Simulation summary

Task: estimate the HSE03 result for CdHg3S2Te2 [Cm, monoclinic].
Answer: calculated E_gap 0.0 eV

Task: estimate the PBEsol result for PbIn2O4 [C2/m].
Answer: N(E) within ~0.4 eV of E_F 0.181 states/eV per atom

Task: estimate the HISS result for a (11-20) slab of Hf4GeC2Bi [P-6m2, hexagonal] (5.0 Å thick film).
Answer: N(E) within ~0.2 eV of E_F 0.435 states/eV per atom

Task: estimate the PBEsol result for a Zr substitutional on Sc (12-fold site) in AuPd2Sc5 [I4/mcm, tetragonal] (1 out of 20).
Answer: substitutional energy 0.4 eV

Task: estimate the HSE06 result for the (110) surface of Ca3ZrPd4 [P4/mmm] (9.6 Å film).
Answer: WF 3.1 eV

Task: estimate the HSE06 result for Cd substituting for La in T′-La2CuO4 [I4/mmm] (1 in 10).
Answer: N(E) within ~0.4 eV of E_F 0.168 states/eV per atom

Q: What does r2SCAN give for a W substitutional on Ti in delta′-Ti2N (1 out of 20)?
A: The lattice constant a is 4.133 Å, the unit-cell parameter c is 8.804 Å, the average distance from the impurity site to the 3 nearest atoms is 2.100 Å and the atomic volume change ΔΩ/Ω_0 is -0.321 %.

Q: What does r2SCAN give for Cu7Ag [P2/m, monoclinic]?
A: The lattice constant a is 4.472 Å, the lattice constant b is 2.603 Å and the unit-cell parameter c is 8.556 Å.